Calculated properties

crystal, space group, system, functional, remark, result
pristine hexagonal La2O3(0001), -, "surface O atom (bonded to 4 La; 1.1 Å below the adsorbate-free surface's top heavy atom) beside reacted H2S (split into SH (on La) and H (on O)), adsorbed at a surface density of 0.83 × 10¹⁴ per cm²", r²SCAN on r²SCAN+rVV10 geometries, other products may be lower, Q_Bader of O (ground state) -1.34 e
monoclinic HfO2, P21/c, "S on O's site next to Sr on Hf's site, charge +2, on the O site with 3 Hf at 2.04 to 2.14 Å", r2SCAN, -, Bader partial charge q on one oxygen atom lying 4.1 Å from the defect center -1.26 e; Bader partial charge q on one oxygen atom lying 4.6 Å from the defect center -1.34 e; Bader partial charge q on one oxygen atom lying 5.6 Å from the defect center -1.32 e
"hydroxylated monoclinic ZrO2(-111), with 4.5 bridging OH per nm²", -, "O atom (bonded to C, and to Zr of the surface) of intact adsorbed butanal, coverage 0.75 per nm²", r²SCAN on r²SCAN+rVV10 geometries, a bond of the surface opens, "Q_Bader of O (ground state) -1.27 e; Bader atomic charge q(O) in the core-hole final state, hole charge counted -0.74 e; number of electrons gained by the adsorbate on core-hole formation from Bader analysis, which overestimates the charge transfer 0.30"
"(0001)-oriented wurtzite-phase ZnO, surface-hydroxylated to 5.6 bridging OH groups/nm²", -, "surface O atom (bonded to H and Zn, and to In of the adsorbate; donating an H bond to O; 0.5 Å above the adsorbate-free surface's top heavy atom) beside the adsorbed product of the step O-H* + InEt3 → O-InEt2* + C2H6, adsorbed at a surface density of 0.92 × 10¹⁴ per cm²", r²SCAN on r²SCAN+rVV10 geometries, the slab has an unscreened polarization field; the product may have lower forms, "Q_Bader of O (ground state) -1.34 e; Bader atomic charge q(O) in the core-hole final state, hole charge counted -0.86 e"
α-quartz SiO2(0001) with a geminal silanol surface concentration of 9.7 × 10¹⁴ cm⁻², -, "surface O atom (bonded to H and Si, and to Si of the adsorbate; donating an H bond to O; 0.1 Å below the adsorbate-free surface's top heavy atom) beside intact adsorbed SiF2, adsorbed at a surface density of 0.70 × 10¹⁴ per cm²", r²SCAN on r²SCAN+rVV10 geometries, -, "Q_Bader of O (ground state) -1.56 e; Bader atomic charge q(O) in the core-hole final state, hole charge counted -0.94 e"
HfZrO4, Pc, "La on Hf's site next to Ti on Hf's site, polar orthorhombic phase, Hf and Zr in alternate (001) planes, charge -1, atom: O with 1 Ti at 1.81 Å, 1 Zr at 2.22 Å and 1 La at 2.44 Å, 1.8 Å from the defect", r2SCAN, -, QTAIM atomic charge of O in the ground state -1.21 e; O Bader charge variation ΔQ with respect to the perfect lattice 0.11 e
bare amorphous Al2O3, -, "surface O atom (bonded to 2 Al; 2.8 Å below the adsorbate-free surface's top heavy atom) beside intact adsorbed RuCp2, coverage 0.90 per nm²", r²SCAN on r²SCAN+rVV10 geometries, "one small patch, and a learned potential made the glass; a bond of the surface opens", "Q_Bader of O (ground state) -1.64 e; Bader atomic charge q(O) in the core-hole final state, hole charge counted -0.92 e"